{"formula": "orthorhombic TaTiGe2", "sg": "Pmm2", "case": "under biaxial strain of +2% in the (100) plane", "xc": "SCAN", "calculated band gap [eV]": 0.0}
{"formula": "monoclinic AuSi2Sb2", "sg": "C2/c", "xc": "PET-OMat-S (machine-learned potential)", "remark": "doubtful: it relaxed to a cell whose proportions differ from the given one's by over 8%; without LO-TO splitting", "highest zone-center phonon frequency [cm⁻¹]": 401}
{"formula": "Fe2AsCl", "case": "freestanding sheet", "xc": "DFT-PBE", "density of states within about 0.2 eV of the Fermi level [states/eV per atom]": 0.425, "spin polarisation near the Fermi level [%]": 47.75, "largest spin moment on one atom [μB]": 2.349}
{"formula": "cubic GaAs", "sg": "Pa-3", "case": "constrained to the InAs lattice", "measured": "unstrained GaAs (F-43m): longitudinal speed of sound 5.24 km/s, transverse speed of sound 3.35 km/s (300 K); unstrained GaAs (zinc blende, F-43m): Debye temperature 360 K (calorimetric)", "xc": "GFN1-xTB (tight binding)", "longitudinal speed of sound in a polycrystal [km/s]": 3.740, "transverse speed of sound in a polycrystal [km/s]": 2.243, "elastic Debye temperature [K]": 255.9}